At the PBE level, orthorhombic CsNaCd8Bi6 [Pmmm, no. 47] (-0.75% biaxial strain in the (001) plane) shows a longest distance from Cs to its first shell of neighbours of 4.872 Å and a strain normal to the (001) plane of 1.063 %.
At the LDA level, Cs2ZnS2 [Ibam] (+1.5% biaxial strain in the (001) plane) shows a longest distance from Cs to its first shell of neighbours of 3.916 Å and a strain normal to the (001) plane of -0.642 %.
At the PBE level, monoclinic CsLuS2O8 [C2/m, no. 12] (+1% biaxial strain in the (100) plane) shows a longest distance from Cs to its first shell of neighbours of 3.672 Å and a strain normal to the (100) plane of -0.531 %.
According to PBEsol, monoclinic CsBSe3 [P2_1/c, no. 14] (-1% uniaxial strain along [010]) has a longest distance from Cs to its first shell of neighbours of 3.974 Å and a mean transverse strain of 0.358 %.